C3H5N3O5Sr (space group Ima2) / r2SCAN+rVV10 shifted to the HSE06 gap / refractive index n along [100] at λ = 589 nm 1.82 / n (E ∥ b, λ = 589 nm) 1.87 / index of refraction along c at a wavelength of 589 nm 1.56
Cs3Mg2GeBr9 (space group P-3m1) / r2SCAN+rVV10 / electron DOS effective mass 0.35 m_0 / conduction-band effective DOS at 300 K 5.3e+18 cm^-3 / energy separation to the next conduction band 0.90 eV / hole effective mass mh* 1.8 m_0 / valence-band density-of-states effective mass 4.3 m_0 / effective density of states at the valence band edge at 300 K 2.2e+20 cm^-3
Pd-Zn-Al compound Pd8ZnAl2 (space group Immm) / r2SCAN meta-GGA / L* 82 / CIE 1976 a* coordinate -1 / CIELAB b* 2 / CIELAB chroma C* 2
La4IrAu2 (space group C2/m) / r2SCAN meta-GGA / V/N 30.6 Å3/atom
K2Cu2HfS4 (potassium copper hafnium sulfide) (space group C2/m) / r2SCAN shifted to the HSE06 gap / computed blueshift of the absorption onset from the bandgap 0.90 eV / direct absorption onset at α = 10 μm⁻¹ 2.83 eV / α_dir(589 nm) 3.4 per μm / limiting efficiency of a 0.5-micrometre-thick solar cell based on the direct absorption spectrum 16.0 %
C19H10AuClF4NPS (space group P-1) / r2SCAN+rVV10 / nitrogen 2p occupation number per atom 3.5 / normalized first moment of the occupied N 2p projected density of states about the VBM -3.83 eV / hydrogen 1s occupation number per atom 0.7 / normalized first moment of the occupied H 1s projected density of states about the VBM -5.25 eV / gold 5d occupation number per atom 9.6 / normalized first moment of the occupied Au 5d projected density of states about the VBM -2.07 eV
ScSeS (space group C2/m) / r2SCAN shifted to the HSE06 gap / static refractive index n(0) 2.80 / ε_inf 7.83 / real part of the complex refractive index at 589 nm 3.41 / long-wavelength refractive-index anisotropy 0.414 / birefringence at 589 nm 0.888 / direct absorption onset at α = 1 μm⁻¹ 1.93 eV
HoICl2 (space group C2/m) / r2SCAN+rVV10 / avg. Bader vol. (Ho) 15.3 Å3 / avg. Bader vol. (I) 51.1 Å3 / avg. Bader vol. (Cl) 33.3 Å3